Computed values

[Hf(HPO₄)(OH)₄(H₂O)]²⁻ anion in water, octahedral, singlet, ligand bound by 1 phosphoryl O, protonated at phosphoryl O; ligand, in any protonation state: phosphate by B3LYP-D4/C-PCM with 12 explicit outer waters → average Hf–O(phosphoryl) bond length 2.119 Å, mean Hf–OH bond distance 2.076 Å, average Hf–OH₂ bond length 2.351 Å, H-bond count with outer waters (solute as donor) 5, number of hydrogen bonds donated to the solute by outer-shell water molecules 10